First-principles data

At the LC-ωPBE-D3(BJ)/SMD//B3LYP-D4 level, the attack of an F⁻ ion on Ge(GeH$_3$)$_2$F–H (a cluster mimicking germanium) with Ge–H bond cleavage under aqueous conditions (3 further explicit waters, etchant at 1 mol/L, associative path) (remark: this method missed its lab check; no saddle was found, so a constrained structure stands in for it; in ωB97M-V/SMD it lies below a neighboring minimum, so is no barrier from that side) shows a relative Gibbs energy of TS1 (Ge-F formation, 25 °C, separated reactants taken as zero) of 31.4 kJ/mol.